First-principles data

Calculations on 2H-SSeW (P6₃mc, hexagonal) (applied [11̄00]–[112̄0] shear of +1.5%) with PBE+D3(BJ) yield a mean distance to the nearest neighbour of 2.447 Å, a shortest distance from S to its first shell of neighbours of 2.407 Å and a longest distance from S to its first shell of neighbours of 2.417 Å.

With r²SCAN, we obtain for monoclinic ordered WGe₀.₅Si₁.₅ (P2/m, monoclinic) (applied [001]–[010] shear of +1.12%) a mean distance to the nearest neighbour of 2.587 Å, a shortest distance from Ge to its first shell of neighbours of 2.637 Å and a longest distance from Ge to its first shell of neighbours of 2.725 Å.